Calculated properties

According to HSE06, a 2D form of ordered Sn₀.₅Ge₀.₅Se (+1.6% uniaxial strain in its plane, at right angles to a shortest lattice vector) (remark: doubtful: the k-points may have missed a band edge, or a crossing of bands) has a calculated smallest direct gap of 1.537 eV.
According to HSE06@PBE, a 2D form of As₂Se₃ has a calculated smallest direct gap of 2.408 eV.
At the PBE level, orthorhombic LaLuAl₂O₆ in Pmma, No. 51 (-1.2% biaxial strain in the (010) plane) shows a calculated smallest direct gap of 4.347 eV.
At the GW (G0W0@PBEsol) level, orthorhombic ordered Sn₀.₅Ge₀.₅O₂ in Cmmm, No. 65 shows a calculated smallest direct gap of 2.672 eV.
At the GW (G0W0@PBE) level, cubic GaP shows a calculated smallest direct gap of 2.764 eV. In the lab, it shows a smallest direct gap of 2.78 eV (298 K, at zone centre).
According to HSE06@PBE, monoclinic Ga₄Al₂P₅As in Cm, No. 8 (+1% biaxial strain in the (001) plane) has a calculated smallest direct gap of 2.079 eV.
At the LDA level, rutile SnO₂ in P4₂/mnm, No. 136 shows a calculated smallest direct gap of 1.298 eV. Experiment gives it a band gap of 3.5 eV (rutile).
According to PBEsol, tetragonal SiS₂ in I4̄2d, No. 122 (-4.5% uniaxial strain along [100], other dimensions held) has a calculated smallest direct gap of 2.704 eV.